DFT results

Within rev-vdW-DF2, the band of the W-Cl stretch of Cl bonded to Rh and W (mixed with the Rh-Cl stretch of Cl bonded to Rh and W; one mode per cell) at the reacting site after the step WCl5 → WCl4* + Cl* on clean Rh(111) surface (1.0 nm² supercell) (remark: the product may have lower forms) is found to have a mean bond distance of the stretching bonds of 2.394 Å. Within RPBE//rev-vdW-DF2, decomposition of SiH₂I₂* to SiHI₂* + H* on Ni/Si-terminated NiSi(111) preloaded with 1.9 (EtCp)/nm² (1.54 nm² surface supercell) (remark: the saddle has no imaginary mode on a rigid slab; the top lies below the separated reactants or products) is found to have a reverse E_a relative to isolated adsorbed products of 1.32 eV and an apparent activation energy relative to the gas-phase reactant of 0.36 eV.